First-principles data

We ran GGA-PBEsol on TaNbNiAl (F4̄3m) (with the lattice vectors of TaMoNiAl) and found that its elastic constant C44 is 38.98 GPa, its largest spin moment on one atom is 0.000 μB, its Poisson's ratio (Hill average) is 0.420, its longitudinal speed of sound in a polycrystal is 4.910 km/s, its transverse speed of sound in a polycrystal is 1.819 km/s and its elastic Debye temperature is 252.3 K.

We ran PET-OMat-S (machine-learned potential) on HfCrN (P4/nmm) and found that its elastic constant C44 is 97.32 GPa, its Poisson's ratio (Hill average) is 0.266, its longitudinal speed of sound in a polycrystal is 5.965 km/s, its transverse speed of sound in a polycrystal is 3.367 km/s and its elastic Debye temperature is 487.2 K.

We ran PET-OMAD-S+D3(BJ) (machine-learned potential) on MgCd₃Zn₂Te₆ (P3m1) and found that its elastic constant C44 is 11.49 GPa, its Poisson's ratio (Hill average) is 0.361, its longitudinal speed of sound in a polycrystal is 3.373 km/s, its transverse speed of sound in a polycrystal is 1.573 km/s and its elastic Debye temperature is 168.3 K.

We ran PET-OMat-S (machine-learned potential) on NaMnAs (P4/nmm) (under an applied pressure of 4.5 GPa) and found that its elastic constant C44 is 27.98 GPa, its Poisson's ratio (Hill average) is 0.285, its longitudinal speed of sound in a polycrystal is 4.579 km/s, its transverse speed of sound in a polycrystal is 2.513 km/s and its elastic Debye temperature is 324.8 K.

When ordered TiSe₁.₅Te₀.₅ (R3m) is calculated with r²SCAN+rVV10, the elastic constant C44 is 9.40 GPa and the Poisson's ratio (Hill average) is 0.274.

When CsMg2Cd2As3 (P-4m2) is calculated with PET-MAD-S 1.6+D3(BJ) (machine-learned potential), the elastic constant C44 is 16.72 GPa, the Poisson's ratio (Hill average) is 0.223, the longitudinal speed of sound in a polycrystal is 3.537 km/s, the transverse speed of sound in a polycrystal is 2.111 km/s and the elastic Debye temperature is 233.2 K.

We ran PET-OMat-S (machine-learned potential) on ordered GaAs₀.₂₅Sb₀.₇₅ (I4̄2m) and found that its elastic constant C44 is 38.63 GPa, its Poisson's ratio (Hill average) is 0.235, its Vickers hardness (empirical estimate) is 4.572 GPa, its longitudinal speed of sound in a polycrystal is 4.077 km/s, its transverse speed of sound in a polycrystal is 2.399 km/s and its elastic Debye temperature is 259.5 K.

We ran PET-OMat-S (machine-learned potential) on ScTiPd (P6̄2m) and found that its elastic constant C44 is 39.56 GPa, its Poisson's ratio (Hill average) is 0.391, its longitudinal speed of sound in a polycrystal is 4.835 km/s, its transverse speed of sound in a polycrystal is 2.046 km/s and its elastic Debye temperature is 258.4 K.

When CsNa₂AsSe₄ (I4̄2m) (with the lattice vectors of CsNa₂SbSe₄) is calculated with PET-OMat-S (machine-learned potential), the elastic constant C44 is 5.42 GPa, the Poisson's ratio (Hill average) is 0.289, the longitudinal speed of sound in a polycrystal is 2.523 km/s, the transverse speed of sound in a polycrystal is 1.373 km/s and the elastic Debye temperature is 139.1 K.

We ran PET-MAD-S 1.6 (machine-learned potential) on V₆Ga₂C (I4/mmm) and found that its elastic constant C44 is 106.3 GPa, its Poisson's ratio (Hill average) is 0.317, its longitudinal speed of sound in a polycrystal is 6.473 km/s, its transverse speed of sound in a polycrystal is 3.348 km/s and its elastic Debye temperature is 477.0 K.

We ran PET-OMAD-S (machine-learned potential) on ZrTa₃Si₂C₆ (P3m1) and found that its elastic constant C44 is 53.06 GPa, its Poisson's ratio (Hill average) is 0.332, its longitudinal speed of sound in a polycrystal is 6.070 km/s, its transverse speed of sound in a polycrystal is 3.046 km/s and its elastic Debye temperature is 431.3 K.

When Ta₂PtAl₃ (R3̄m) is calculated with MACE-MPA-0 (machine-learned potential), the elastic constant C44 is 96.37 GPa, the Poisson's ratio (Hill average) is 0.293, the longitudinal speed of sound in a polycrystal is 5.477 km/s, the transverse speed of sound in a polycrystal is 2.961 km/s and the elastic Debye temperature is 394.9 K.

We ran HSE on InTaNi₂ (P4/mmm) (with the lattice vectors of AlTaNi₂) and found that its elastic constant C44 is 144.6 GPa.

When YZrPt6 (P4/mmm) is calculated with MACE-MPA-0 (machine-learned potential), the elastic constant C44 is 103.5 GPa, the Poisson's ratio (Hill average) is 0.316, the longitudinal speed of sound in a polycrystal is 4.483 km/s, the transverse speed of sound in a polycrystal is 2.325 km/s and the elastic Debye temperature is 300.4 K.

When Al₃CoNi (P3m1) is calculated with PET-OMat-S (machine-learned potential), the elastic constant C44 is 79.05 GPa, the Poisson's ratio (Hill average) is 0.258, the longitudinal speed of sound in a polycrystal is 7.052 km/s, the transverse speed of sound in a polycrystal is 4.030 km/s and the elastic Debye temperature is 556.9 K.

We ran MACE-MPA-0 (machine-learned potential) on ordered Mg₀.₂₅Zn₀.₇₅Pd (P4/mmm) and found that its elastic constant C44 is 71.36 GPa, its Poisson's ratio (Hill average) is 0.360, its longitudinal speed of sound in a polycrystal is 4.224 km/s, its transverse speed of sound in a polycrystal is 1.978 km/s and its elastic Debye temperature is 269.8 K.